* monoclinic (P21/c) HfO2 with Si on 6.25% of the cation sites, clamped to the polar phase's (111) plane at +3% biaxial strain, in its own lowest orientation, one quasi-random Hf30Si2O64 cell: r²SCAN (remark: not checked against measurements) shortest edge of the pseudocubic cell 4.976 Å, middle edge of the pseudocubic cell 5.195 Å, longest edge of the pseudocubic cell 5.255 Å
* bare Cu(111) as against amorphous SiO2 with 4.1 × 10¹⁴ OH/cm², initial uptake of trichloro(cyclopentadienyl)hafnium after the inhibitor bis(dimethylamino)dimethylsilane (100 Pa; a layer with a one-molecule gap in each cell wherever it stays), precursor partial pressure 10 Pa: transition-state theory on optB88-vdW//r2SCAN+rVV10 (no better than guessing on published processes) (remark: r2SCAN+rVV10 missed its lab check on sticking probabilities; first steps on ideal surfaces, not a film's selectivity; one patch of a glass that a learned potential made; the limits are for a further step that takes 1 s or no time; the slab has a lower form; this approach missed its lab check on selectivity; uptake on SiO2 may be too high) lower limit of log10 of the uptake rate on Cu(111) over that on SiO2 (150 °C) -6.8, lower limit of log10 of the uptake rate on Cu(111) over that on SiO2 (250 °C) -7.8, lower limit of log10 of the uptake rate on Cu(111) over that on SiO2 (350 °C) -8.6, upper limit of log10 of the uptake rate on Cu(111) over that on SiO2 (150 °C) 2.1, upper limit of log10 of the uptake rate on Cu(111) over that on SiO2 (250 °C) 2.5, upper limit of log10 of the uptake rate on Cu(111) over that on SiO2 (350 °C) 2.3
* wurtzite AlN with Ca on 16.7% of the cation sites and V on 8.33% of the cation sites, stress-free, one quasi-random Al36Ca8V4N48 cell: r2SCAN+rVV10 density 3.282 g/cm³, effective polar phonon frequency (perpendicular to c) 567 cm-1, effective polar phonon frequency (along c) 522 cm-1
* gaseous Hdmap, name: 1-dimethylamino-2-propanol: binary-encounter-Bethe (BEB) theory on Hartree-Fock orbitals with an ωB97M-V threshold (remark: not checked against measurements) total electron-impact ionization cross section at 10 eV 0.184 Å², total electron-impact ionization cross section at 12 eV 0.513 Å², total electron-impact ionization cross section at 15 eV 1.49 Å², total electron-impact ionization cross section at 20 eV 4.77 Å², total electron-impact ionization cross section at 30 eV 10.3 Å², total electron-impact ionization cross section at 50 eV 15.3 Å²
* gas-phase dissociative electron attachment e⁻ + B(SMe)3 → B(SMe)2⁻ + SMe: PBE0-D3(BJ)//ωB97X-D3(BJ) (remark: not checked against measurements) thermochemical threshold energy at 0 K 3.29 eV
* gaseous VOF2, name: difluorooxovanadium: ωB97M-V without VV10//ωB97X-D3(BJ) (remark: not checked against measurements) mean static electronic polarizability 4.86 Å³
* an interstitial O2 molecule in amorphous In-Ga-Zn oxide (In:Ga:Zn = 2:1:2), at a site beside a void where it rests at charge 0 as a triplet O2 molecule, with O bonded to no metal, and O bonded to Zn at 2.44 Å: HISS (remark: a learned potential made the glass; not checked against measurements, and a related check on crystals missed; one site in one model; includes a lasting rearrangement of the glass) transition level below conduction band (0/-2) 0.94 eV, transition level below conduction band (0/-1) 1.21 eV, transition level below conduction band (-1/-2) 0.67 eV
* gas-phase DEA reaction ScCl2(SH) + e⁻ → ScCl(SH)⁻ + Cl: B2GP-PLYP-D3(BJ)//ωB97X-D3(BJ) (remark: not checked against measurements) thermochemical threshold energy at 0 K 3.78 eV
* amorphous SiO2 with 4.1 OH per nm², reaction O-H* + O-Hf(OH)3* → (O)2Hf(OH)2* + H2O (condensation; following O-H* + HfCl4 → O-HfCl3* + HCl and then O-HfCl3* + H2O → O-HfCl2(OH)* + HCl and then O-HfCl2(OH)* + H2O → O-HfCl(OH)2* + HCl and then O-HfCl(OH)2* + H2O → O-Hf(OH)3* + HCl; the grafted Hf is bonded to one O and one OH of the surface), 1.45 nm² cell: RPBE//r2SCAN+rVV10 (remark: not checked against measurements; may be largely strain; one patch of a glass that a learned potential made) reaction energy (to the separated products) 0.37 eV, reaction energy (to the adsorbed products, before desorption) 0.35 eV, desorption energy of the gaseous product 0.02 eV
* P42/nmc-phase Hf0.5Zr0.5O2 with 12.5% Y and 6.25% Ge cation substitution, compensated by vacancies on 3.12% of the O sites, zero external stress, random alloy modelled by one Hf13Zr13Y4Ge2O62 SQS: r2SCAN+rVV10 effective coordination number of Ge 4.0, mean bond length of Ge 1.789 Å, effective coordination number of O 3.2, mean bond length of O 2.114 Å
* gas-phase ion-pair formation e⁻ + Ru(Me-amd)(CO) → Ru(Me-amd)⁻ + CO⁺ + e⁻, Me-amd: N,N'-dimethylacetamidinato: r2SCAN-D4//ωB97X-D3(BJ) (remark: not checked against measurements) thermochemical threshold energy at 0 K 16.20 eV
* the reaction Al(CH3CH(CH2)CH3)3Cl* + RuCl3* → Al(CH3CH(CH2)CH3)2Cl* + Ru(CH3CH(CH2)CH3)Cl3* on Al-terminated RuAl(100): harmonic transition-state theory on optB88-vdW//rev-vdW-DF2 (remark: the same calculation in rev-vdW-DF2 missed its lab check on barriers; the barrier may be far too high, as the path may not begin at the reactant's lowest pose; only an estimate, as no saddle converged) log10 of the backward rate constant in s⁻¹ (300 °C, per site at unit coverages) -0.5